At the r²SCAN+rVV10 level, γ-Ta₅Si₃ (+2% equibiaxial strain in (0001)) shows a calculated bandgap of 0.00 eV. Measurements on unstrained Ta5Si3 (hexagonal, P63/mcm) find a band gap of 0 eV (metallic, no gap).
According to GW (G₀W₀@PBE), 3C-GeC (+3% equibiaxial strain in (001)) has a calculated bandgap of 1.71 eV.
According to DFT-PBE, W₂CoB₂ [No. 71] (uniaxial strain ε = -0.5% along [100]) has a calculated bandgap of 0.00 eV.
According to B3LYP, CdMg₄O₅ [No. 119] has a calculated bandgap of 3.75 eV.
At the HSE06@PBE level, WSe₂ [No. 160] (using the WS₂ cell parameters) shows a calculated bandgap of 1.05 eV. In experiments on unstrained WSe2 (P63/mmc), the band gap is 1.22 eV (indirect).
According to PBEsol+D3, β-Si₃N₄ [No. 176] has a calculated bandgap of 4.11 eV. Measurements on Si3N4 (amorphous) find a band gap of 5.0 eV (298 K).
At the DFT-HSE06 level, AlAs [No. 194] (P = 2 GPa) shows a calculated bandgap of 0.00 eV. In the lab, AlAs (F-43m) at ambient pressure shows a band gap of 2.16 eV (approximate).
According to DFT-HSE06, TaNbP₂ [No. 44] (uniaxial strain ε = +4.5% along [010]) has a calculated bandgap of 0.00 eV.